Computed values

1. YPdSi2 in No. 166, keeping the YPdGe2 lattice: HSE computed bandgap 0.0 eV
2. Co4AlIn2Ge in No. 47, +3% biaxial strain parallel to (001): GAM volume 14 Å³ per atom
3. AgCu2AsS4 in I-42m: MACE-MPA-0 (machine-learned potential) volume 20 Å³ per atom
4. WPt2 in No. 71: r²SCAN longest center-to-vertex distance in the W coordination polyhedron 2.795 Å
5. GaAlNP in No. 156: HSE softest optical mode frequency at q = 0 (negative if unstable) 72.55 cm⁻¹
6. SnGeTe3 in P-31m: HSE electronic density of states near the Fermi level (within about 0.4 eV) 0.282 states/eV per atom
7. BaAgC2 in P4/mmm: LDA (remark: doubtful) average band velocity magnitude at EF 2.386 10⁵ m/s
8. ordered Ga0.25Al0.75P0.25As0.75 in No. 8, -1.5% biaxial strain parallel to (010): HSE computed bandgap 1.9 eV
9. LaAl3C3 in No. 194: SCAN computed bandgap 0.0 eV
10. SrCa2O3 in No. 164, at p = 4 GPa: HSE computed direct gap Eg,dir 5.251 eV
11. ordered BeZnTe1.5Se0.5 in No. 6: GW (G0W0 from PBE) computed bandgap 2.4 eV
12. AlSc2Zr in P4/mmm: GGA-PBEsol C13 67.60 GPa, C33 96.34 GPa, C44 78.80 GPa, orientationally averaged unscreened plasma frequency 3.727 eV, unscreened plasma energy in the basal plane 4.032 eV, intraband plasma frequency ωp (E ∥ c) 3.024 eV